DFT results

[DFT-HSE06] C substituting for O near the a-HfO2/a-In3GaZn2O8 interface, distance from interface 1 into the amorphous In3GaZn2O8: 2.5 Å (remark: one site in one model; shallow levels aren't counted; includes a wider rearrangement of the stack; its depth differs with its charge): stable charge across the gap of amorphous In3GaZn2O8 = 6 e